triclinic InPd₂Sr₂ (space group P-1, no. 2), In-site Hg (Hg_In), 1/6 substitution; PBEsol; N(E) within ~0.4 eV of EF: 0.466 states/eV per atom
hexagonal C₃MoW₂ (space group P-6m2, no. 187), neutral Mo antisite on the W site (Mo_W), relative to the pure elements, supercell of 24 atoms; PET-OMAD-S (machine-learned potential); E_form: 0.0 eV